DFT results

1. α-cristobalite SiO2(101) with 4.9 Cl per nm², etch step (*O)3SiCl + HF(g) + HF(g) → (*O)3SiF + HCl(g) + HF(g) (HF replacing Cl, with a second HF as the proton's relay), 1.63 nm² cell: transition-state theory on r²SCAN+rVV10 (remark: this method missed its lab check on barriers) base-10 logarithm of the first-order rate constant in s⁻¹ for reaction of the adsorbed reactant at 25 °C -6.2, base-10 logarithm of the first-order rate constant in s⁻¹ for reaction of the adsorbed reactant at 250 °C 1.1, base-10 logarithm of the first-order rate constant in s⁻¹ for reaction of the adsorbed reactant at 600 °C 4.9
2. otherwise adsorbate-free Si(001)-(2×1), reaction SiH3* → SiH2* + H* (decomposition of an adsorbed fragment; the group's H moves to a surface Si atom that is three or more bonds from its site, and its Si atom bonds to a surface Si atom that is two bonds from its site) at the two atoms of one dimer (Ge-SiH3 and Ge-H), 2.36 nm² slab cell: transition-state theory on r²SCAN+rVV10 (remark: this method missed its lab check on barriers; a bare dimer is flat rather than buckled in some state; a lower path may exist; a spin crossing wasn't calculated) lg(k/s⁻¹) at 400 °C 6.7, lg(k/s⁻¹) at 600 °C 8.1, lg(k/s⁻¹) at 800 °C 8.9, lg(k/s⁻¹) at 1000 °C 9.5
3. otherwise Cl-passivated Si(001)-2×1 surface, reaction H2Se(g) → SeH* + H* (dissociative adsorption) at the two atoms of one dimer (bare Si and bare Si), 2.36 nm² slab cell: transition-state theory on HSE06-D3(BJ)//r²SCAN+rVV10 with a CCSD(T) cluster correction (remark: r2SCAN+rVV10 missed its lab check on barriers) log₁₀ of the first-order rate constant for reaction from the adsorbed state, in s⁻¹, at 400 °C 10.9, log₁₀ of the first-order rate constant for reaction from the adsorbed state, in s⁻¹, at 600 °C 11.3, log₁₀ of the first-order rate constant for reaction from the adsorbed state, in s⁻¹, at 800 °C 11.6, log₁₀ of the first-order rate constant for reaction from the adsorbed state, in s⁻¹, at 1000 °C 11.7